Simulation summary

Hf4NbMoC4N2 in C2 | HISS+SOC (remark: doubtful: it includes the strain energy of another functional's geometry) | enthalpy of mixing ΔH_mix from the Amm2 end members Hf4NbMoN6 and Hf4NbMoC6: -10.43 meV atom⁻¹